Calculated properties

bromellite (beryllium oxide), cerium incorporated on the beryllium sublattice by r²SCAN (remark: the spin is unsure) -> no. of unpaired e⁻ (charge +2) 0.0, no. of unpaired e⁻ (charge +1) 1, no. of unpaired e⁻ (charge 0) 2, no. of unpaired e⁻ (charge -1) 3, no. of unpaired e⁻ (charge -2) 2, no. of unpaired e⁻ (charge -3) 1
zircon-type hafnium silicate, platinum incorporated on the silicon sublattice by r²SCAN (remark: the spin is unsure) -> no. of unpaired e⁻ (charge +1) 1, no. of unpaired e⁻ (charge 0) 0.0, no. of unpaired e⁻ (charge -1) 1, no. of unpaired e⁻ (charge -2) 0.0, no. of unpaired e⁻ (charge -4) 0.0, μ_Pt in the PAW sphere at defect charge state q = +1 0.45 Bohr magnetons
Zn4SeS3 (P-43m), Ta on Zn's site, an ordered alloy by r²SCAN (remark: the spin is unsure) -> no. of unpaired e⁻ (charge +3) 0.0, no. of unpaired e⁻ (charge +2) 1, no. of unpaired e⁻ (charge +1) 2, no. of unpaired e⁻ (charge 0) 3, no. of unpaired e⁻ (charge -1) 2, μ_Ta in the PAW sphere at defect charge state q = +2 0.66 Bohr magnetons
ZrO2 (zirconia) (No. 29), rhenium incorporated on the zirconium sublattice by r²SCAN (remark: the spin is unsure) -> no. of unpaired e⁻ (charge -5) 0.0
ordered Hf0.5Zr0.5O2 (No. 4), palladium incorporated on the hafnium sublattice, alloy with an ordered atomic arrangement by r²SCAN (remark: the spin is unsure) -> no. of unpaired e⁻ (charge +1) 1, no. of unpaired e⁻ (charge 0) 0.0, no. of unpaired e⁻ (charge -1) 1, no. of unpaired e⁻ (charge -3) 1, no. of unpaired e⁻ (charge -4) 0.0, μ_Pd in the PAW sphere at defect charge state q = +1 0.12 Bohr magnetons
ordered In0.25Al0.75As (No. 215), strontium incorporated on the indium sublattice, alloy with an ordered atomic arrangement by r²SCAN (remark: the spin is unsure) -> no. of unpaired e⁻ (charge 0) 1, no. of unpaired e⁻ (charge -1) 0.0
YAl3N4 (No. 8), rhodium incorporated on the yttrium sublattice, alloy with an ordered atomic arrangement by r²SCAN (remark: the spin is unsure) -> no. of unpaired e⁻ (charge +3) 1, no. of unpaired e⁻ (charge +2) 0.0, no. of unpaired e⁻ (charge +1) 1, no. of unpaired e⁻ (charge -1) 3, no. of unpaired e⁻ (charge -3) 1, μ_Rh in the PAW sphere at defect charge state q = +3 0.31 Bohr magnetons
ordered AlSb0.125As0.875 (No. 216), ruthenium at an interstitial site, alloy with an ordered atomic arrangement by r²SCAN (remark: the spin is unsure; a lower state may be missing) -> no. of unpaired e⁻ (charge +2) 0.0, no. of unpaired e⁻ (charge +1) 1, no. of unpaired e⁻ (charge 0) 2, μ_Ru in the PAW sphere at defect charge state q = +1 0.80 Bohr magnetons, μ_Ru in the PAW sphere at defect charge state q = 0 1.48 Bohr magnetons
luzonite Ga0.75Al0.25As (No. 215), gold incorporated on the gallium sublattice, alloy with an ordered atomic arrangement by r²SCAN (remark: the spin is unsure) -> no. of unpaired e⁻ (charge -1) 1, no. of unpaired e⁻ (charge -2) 0.0, μ_Au in the PAW sphere at defect charge state q = -1 0.18 Bohr magnetons
MgZnO2 (Pmc21), Ca on Mg's site, an ordered alloy by r²SCAN -> no. of unpaired e⁻ (charge +1) 1, no. of unpaired e⁻ (charge 0) 0.0
ordered In0.25Al0.75P (No. 215), chromium incorporated on the indium sublattice, alloy with an ordered atomic arrangement by r²SCAN -> no. of unpaired e⁻ (charge +1) 2, no. of unpaired e⁻ (charge 0) 3, no. of unpaired e⁻ (charge -1) 4, no. of unpaired e⁻ (charge -2) 5, μ_Cr in the PAW sphere at defect charge state q = +1 2.33 Bohr magnetons, μ_Cr in the PAW sphere at defect charge state q = 0 2.77 Bohr magnetons
alpha-aluminum fluoride (No. 167), argon at an interstitial site by r²SCAN (remark: the spin is unsure; a lower state may be missing) -> no. of unpaired e⁻ (charge +1) 1, no. of unpaired e⁻ (charge 0) 0.0, μ_Ar in the PAW sphere at defect charge state q = +1 0.41 Bohr magnetons
MgZn7Se8 (F-43m), Ge on Zn's site, an ordered alloy, on the 4b site with 4 Se neighbours at a mean 2.47 Å by r²SCAN -> no. of unpaired e⁻ (charge +2) 0.0, no. of unpaired e⁻ (charge +1) 1, no. of unpaired e⁻ (charge 0) 0.0, μ_Ge in the PAW sphere at defect charge state q = +1 0.16 Bohr magnetons
ceria (CeO2), platinum incorporated on the cerium sublattice by r²SCAN (remark: the spin is unsure) -> no. of unpaired e⁻ (charge +6) 2, no. of unpaired e⁻ (charge +3) 1, no. of unpaired e⁻ (charge +2) 0.0, no. of unpaired e⁻ (charge 0) 0.0, no. of unpaired e⁻ (charge -2) 0.0, μ_Pt in the PAW sphere at defect charge state q = +6 0.57 Bohr magnetons
InAlP2 (P-4m2), Ge on In's site by r²SCAN -> no. of unpaired e⁻ (charge +1) 0.0, no. of unpaired e⁻ (charge 0) 1
cubic scandium oxide (No. 206), barium incorporated on the scandium sublattice, at the 8a Wyckoff position with 6 O nearest neighbours, average distance 2.12 Å by r²SCAN -> no. of unpaired e⁻ (charge +1) 0.0, no. of unpaired e⁻ (charge 0) 1, no. of unpaired e⁻ (charge -1) 0.0
tetragonal PbTiO3 (P4mm), Sc on Ti's site by r²SCAN -> no. of unpaired e⁻ (charge 0) 1, no. of unpaired e⁻ (charge -1) 0.0
rhombohedral YOF (R-3m), C on Y's site by r²SCAN (remark: the spin is unsure) -> no. of unpaired e⁻ (charge -4) 1, no. of unpaired e⁻ (charge -5) 0.0
Al7BN8 (No. 8), lead incorporated on the aluminum sublattice, ordered compound, not a random alloy, Wyckoff site 4b, 4 × N at d_avg = 1.90 Å by r²SCAN -> no. of unpaired e⁻ (charge +1) 0.0, no. of unpaired e⁻ (charge 0) 1, no. of unpaired e⁻ (charge -1) 0.0, μ_Pb in the PAW sphere at defect charge state q = 0 0.14 Bohr magnetons
ordered AlSb0.5As0.5 (No. 115), hydrogen incorporated on the arsenic sublattice, alloy with an ordered atomic arrangement by r2SCAN+rVV10 (remark: a lower state may be missing) -> no. of unpaired e⁻ (charge +2) 0.0
rhombohedral barium titanate (No. 160), bismuth incorporated on the barium sublattice by r²SCAN -> no. of unpaired e⁻ (charge +1) 0.0, no. of unpaired e⁻ (charge 0) 1